{"compound": "amorphous SiO2 film surface with an areal OH density of 4.1/nm²", "system": "reaction Mo(MeCp)(CO)2(NO) → Mo(MeCp)(CO)(NO)* + CO (Mo(MeCp)(CO)2(NO) = dicarbonyl(methylcyclopentadienyl)(nitrosyl)molybdenum) at a full inhibitor layer of (dimethylamino)trimethylsilane (bound by SiMe3(NMe2) + H* → SiC3H9* + C2H7N; 2.8 per nm²), less one molecule per cell,, 1.45 nm² supercell, gas pressure 10 Pa", "method": "transition-state theory on r2SCAN+rVV10", "remark": "not checked against measurements; an unconfirmed saddle; one patch of a glass that a learned potential made; the slab has a lower form; with estimated vibrations", "log10 of the frequency factor for reaction of the adsorbed molecule in s⁻¹ at 250 °C": 12.0, "log10(k/s⁻¹) from the adsorbed state at 250 °C": -4.6}
{"compound": "bare Ru(0001)", "system": "reaction Ru(EtCp)2 → C14H17Ru* + H* (by C-H scission; Ru(EtCp)2 = bis(ethylcyclopentadienyl)ruthenium) at a full inhibitor layer of (dimethylamino)dimethyl(octyl)silane (bound by SiMe2(nOct)(NMe2) → SiC12H28N* + ½ H2; 1.9 per nm²), less one molecule per cell,, 1.57 nm² cell, gas at 10 Pa", "method": "transition-state theory on r2SCAN+rVV10", "remark": "not checked against measurements; the reference layer relaxed to a lower form; with estimated vibrations", "Arrhenius activation energy for reaction from the adsorbed state (250 °C) [eV]": 0.70, "log10 of the frequency factor for reaction of the adsorbed molecule in s⁻¹ at 250 °C": 12.8, "log10(k/s⁻¹) from the adsorbed state at 250 °C": 6.1, "log10 k_r (reverse reaction, k_r in s⁻¹) at 250 °C": 5.2, "log10 of the reaction probability at 250 °C": -0.3}
{"compound": "bare Cu(111)", "system": "reaction Hf(NMe2)4 → C8H23HfN4* + H* (by C-H scission; Hf(NMe2)4 = tetrakis(dimethylamido)hafnium) at a full inhibitor layer of octylphosphonic acid (bound by OctPO3H2 → PC8H18O3* + ½ H2; 5.4 per nm²), less one molecule per cell,, 1.48 nm² cell", "method": "rev-vdW-DF2//r2SCAN+rVV10", "remark": "not checked against measurements; from a constrained structure, not a true saddle; the inhibitors move aside, over an unknown barrier; the reference layer relaxed to a lower form", "transition-state level, with the zero of energy at the separated reactants [eV]": 4.64, "E_a from the adsorbed state [eV]": 5.08}
{"compound": "0.50 ML O/Mo(110) in the (2×1) phase (3-fold hollow sites)", "system": "reaction Ru(tmm)(CO)3 → RuC6H6O2* + CO* (Ru(tmm)(CO)3 = tricarbonyl(trimethylenemethane)ruthenium) at a full inhibitor layer of butanethiol (bound by BuSH → C4H9S* + ½ H2; 5.0 per nm²), less one molecule per cell,, 1.82 nm² supercell, gas pressure 10 Pa", "method": "transition-state theory on optB88-vdW//r2SCAN+rVV10", "remark": "not checked against measurements; a higher saddle may lie on the way; an unconfirmed saddle; the reference layer relaxed to a lower form; with estimated vibrations", "Arrhenius activation energy for reaction from the adsorbed state (250 °C) [eV]": 2.25, "log10(k/s⁻¹) from the adsorbed state at 250 °C": -9.2, "log10 k_r (reverse reaction, k_r in s⁻¹) at 250 °C": 3.5, "log10 of the site-normalized forward reaction rate in s⁻¹ at 250 °C, treating the reaction as irreversible": -17.7}
{"compound": "amorphous HfO2 film surface with an areal OH density of 6.7/nm²", "system": "Hf(NO3)4 adsorbed on a full inhibitor layer of acetic acid (bound by AcOH + OH* → C2H3O2* + H2O; 6.7 per nm²), less one molecule per cell,, 1.19 nm² supercell, gas pressure 10 Pa", "method": "transition-state theory on rev-vdW-DF2//r2SCAN+rVV10", "remark": "not checked against measurements; one patch of a glass that a learned potential made; with estimated vibrations", "log10 of the equilibrium fractional coverage of the molecular (non-dissociated) precursor state at 250 °C, ignoring its reactions": -4.3}
{"compound": "AlN(0001), with NH2 on three in four of the top Al atoms and NH3 on the rest, carrying the product of N-H* + Ru(cymene)(chd) → N-Ru(cymene)(chd·H)*", "system": "reaction Ru(cymene)(chd·H)* + H2 → Ru(chd·H)(H2)* + cymene (with the co-reactant's H-H bond parted), slab cell with a surface area of 1.00 nm²", "method": "HSE06-D3(BJ)//r2SCAN+rVV10", "remark": "not checked against measurements; the polar slab has an unscreened field; the precursor's own reaction is doubtful; the reference surface relaxed to a lower form", "reaction energy to the adsorbed products, relative to the separated reactants [eV]": -1.26, "ΔE, separated reactants → separated products [eV]": -0.47, "product desorption energy [eV]": 0.78}
{"compound": "hydroxylated monoclinic ZrO2(-111), with 4.5 bridging OH per nm²", "system": "reaction Ru(acac)2(CO)2 → Ru(acac)2(CO)* + CO (Ru(acac)2(CO)2 = bis(acetylacetonato)dicarbonylruthenium), 1.33 nm² cell", "method": "ωB97M-V//r2SCAN+rVV10", "remark": "r2SCAN+rVV10 missed its lab check on barriers", "transition-state level, with the zero of energy at the separated reactants [eV]": 0.25}
{"compound": "clean W(110)", "system": "reaction [C4H9S]* + ZrCp(NMe2)3 → NMe2* + [C4H9S]Zr(C5H5)(NMe2)2 (ZrCp(NMe2)3 = (cyclopentadienyl)tris(dimethylamido)zirconium) at a full inhibitor layer of butanethiol (bound by BuSH → C4H9S* + ½ H2; 6.1 per nm²), 1.48 nm² supercell, gas pressure 10 Pa", "method": "transition-state theory on rev-vdW-DF2//r2SCAN+rVV10", "remark": "not checked against measurements; an inhibitor lifts off the surface, over an unknown barrier; from a constrained structure, not a true saddle; the final products' energy is unknown; with estimated vibrations", "log10 of net reaction events per site per second at 150 °C, disregarding competing reactions": -108.1, "log10 of net reaction events per site per second at 250 °C, disregarding competing reactions": -88.8, "log10 of net reaction events per site per second at 350 °C, disregarding competing reactions": -75.7}
{"compound": "amorphous MoO3 slab with a surface OH density of 4.1 per nm², modeling the native oxide on molybdenum", "system": "reaction C5H5N* + H2O → C5H5NO + 2 H* at a full inhibitor layer of pyridine (bound by pyridine → C5H4N* + H*; 2.0 per nm²), slab cell with a surface area of 1.46 nm²", "method": "rev-vdW-DF2//r2SCAN+rVV10", "remark": "r2SCAN+rVV10 missed its lab check on layers' densities and losses; one patch of a glass that a learned potential made", "net reaction energy with reactants and products at infinite separation and the surface annealed [eV]": 0.66}
{"compound": "bare Ge(100), with buckled dimers (p(2×2))", "system": "(tert-butyl)phosphine adsorbed, 1.28 nm² cell", "method": "r2SCAN+rVV10", "adsorption-induced dipole moment per cell, positive if its positive end points away from the surface [e Å]": 0.69, "ΔZPE for adsorption [eV]": 0.04, "molar entropy of adsorption (harmonic) at 250 °C and 1 bar [J/(mol K)]": -172}
{"compound": "Si(100)-(2×1), with one H on each dimer atom, carrying the product of Si-H* + Ru(cymene)(chd) → Si-Ru(cymene)(chd·H)*", "system": "reaction Ru(cymene)(chd·H)* + H2 → Ru(chd·H)(H2)* + cymene (with further changes of bonds), slab cell with a surface area of 1.18 nm²", "method": "rev-vdW-DF2//r2SCAN+rVV10", "remark": "not checked against measurements; other bonds change too; the gaseous product is hardly bound there; the precursor's own reaction is doubtful", "reaction energy to the adsorbed products, relative to the separated reactants [eV]": 0.24}
{"compound": "bare NiAl(110)", "system": "reaction Ru(tmm)(CO)3 → Ru(CO)3* + tmm* (Ru(tmm)(CO)3 = tricarbonyl(trimethylenemethane)ruthenium), 0.92 nm² cell", "method": "r2SCAN+rVV10", "remark": "not checked against measurements", "energy of the adsorbed products relative to the separated reactants, with surface annealing [eV]": -1.88}
{"compound": "bare amorphous Al2O3", "system": "reaction RuCp2 → Ru(C5H5)* + C5H5* (RuCp2 = bis(cyclopentadienyl)ruthenium), 1.11 nm² cell, gas at 10 Pa", "method": "transition-state theory on ωB97M-V//r2SCAN+rVV10", "remark": "r2SCAN+rVV10 missed its lab check on sticking probabilities; a lower path may exist; includes a rearrangement of the surface; one patch of a glass that a learned potential made; the product can fall back, so it assumes a further step that takes 1 s", "log10 of net reaction events per site per second at 150 °C, disregarding competing reactions": -19.7, "log10 of net reaction events per site per second at 250 °C, disregarding competing reactions": -15.9, "log10 of net reaction events per site per second at 350 °C, disregarding competing reactions": -15.3, "log10 of net reaction events per site per second at 450 °C, disregarding competing reactions": -14.9}
{"compound": "amorphous RuO2 film on Ru(0001) bearing 3.8 OH/nm² (model of the native oxide on Ru)", "system": "reaction O-H* + Ru(EtCp)2 → O-Ru(EtCp)* + EtCpH (Ru(EtCp)2 = bis(ethylcyclopentadienyl)ruthenium) at a full inhibitor layer of butylphosphonic acid (bound by BuPO3H2 + OH* → PC4H10O3* + H2O; 3.8 per nm²), less one molecule per cell,, 1.57 nm² supercell, gas pressure 10 Pa", "method": "transition-state theory on rev-vdW-DF2//r2SCAN+rVV10", "remark": "not checked against measurements; from a constrained structure, not a true saddle; its electronic state is in doubt; one patch of a glass that a learned potential made; the final products' energy is unknown; the reference layer relaxed to a lower form; with estimated vibrations", "log10 of net reaction events per site per second at 150 °C, disregarding competing reactions": -57.1, "log10 of net reaction events per site per second at 250 °C, disregarding competing reactions": -46.5, "log10 of net reaction events per site per second at 350 °C, disregarding competing reactions": -39.3}
{"compound": "amorphous Si3N4 with 4.3×10¹⁴ cm⁻² NH2 and 4.3×10¹⁴ cm⁻² NH", "system": "reaction N-H* + MoCp2H2 → N-MoH2(C5H5)* + CpH (MoCp2H2 = bis(cyclopentadienyl)dihydridomolybdenum) at a full inhibitor layer of acetic acid (bound by AcOH + NH2* → C2H3O2* + NH3; 4.3 per nm²), 1.16 nm² supercell, gas pressure 10 Pa", "method": "transition-state theory on r2SCAN+rVV10", "remark": "not checked against measurements; from a constrained structure, not a true saddle; its edge-sharing tetrahedra may be unusually reactive; one patch of a glass that a learned potential made; other bonds change too; the slab has a lower form; with estimated vibrations", "log10 of net reaction events per site per second at 150 °C, disregarding competing reactions": -31.5, "log10 of net reaction events per site per second at 250 °C, disregarding competing reactions": -25.8, "log10 of net reaction events per site per second at 350 °C, disregarding competing reactions": -21.9}
{"compound": "a-WO3 with 4.1 OH/nm² (W native oxide model)", "system": "reaction O-H* + MoCl5 → O-MoCl4* + HCl at a full inhibitor layer of trimethoxy(propyl)silane (bound by Si(nPr)(OMe)3 + H* → SiC5H13O2* + CH4O; 2.0 per nm²), less one molecule per cell,, 1.46 nm² supercell, gas pressure 10 Pa", "method": "transition-state theory on r2SCAN+rVV10", "remark": "not checked against measurements; from a constrained structure, not a true saddle; one patch of a glass that a learned potential made; with estimated vibrations", "log10 of net reaction events per site per second at 250 °C, disregarding competing reactions": -1.4, "log10 of net reaction events per site per second at 400 °C, disregarding competing reactions": -1.1, "log10 of net reaction events per site per second at 550 °C, disregarding competing reactions": -0.9}
{"compound": "pristine (100) surface of TiN", "system": "reaction MoCl5 → MoCl5* (between the inhibitors) at a full inhibitor layer of benzenethiol (bound by PhSH → C6H5S* + ½ H2; 2.8 per nm²), slab cell with a surface area of 1.78 nm²", "method": "optB88-vdW//r2SCAN+rVV10", "remark": "not checked against measurements; a lower path may exist; the inhibitors move aside, over an unknown barrier; the top may be a constrained point on the way into the layer", "transition-state level, with the zero of energy at the separated reactants [eV]": -0.81, "E_a from the adsorbed state [eV]": 1.97}
{"compound": "wurtzite CoO(0001) with 5.7 bridging OH per nm² (a model of native cobalt oxide)", "system": "reaction O-[C6H11]* + MoO2Cl2 → O-MoOCl2(O[C6H11])* at a full inhibitor layer of 3-hexyne (bound by hexyne + H* → C6H11*; 2.8 per nm²), slab cell with a surface area of 1.40 nm²", "method": "HSE06-D3(BJ)//r2SCAN+rVV10", "remark": "not checked against measurements", "reaction energy to the adsorbed products, relative to the separated reactants [eV]": -0.32}
{"compound": "Si0.5Ge0.5(100)-(2×1), with one H on each dimer atom", "system": "reaction Ge-H* + Si3H8 → Ge-SiH3* + SiH3(SiH3), 1.22 nm² cell", "method": "HSE06-D3(BJ)//r2SCAN+rVV10", "remark": "not checked against measurements; one random arrangement of the alloy", "reaction energy to the adsorbed products, relative to the separated reactants [eV]": -0.80, "ΔE, separated reactants → separated products [eV]": -0.43, "product desorption energy [eV]": 0.37}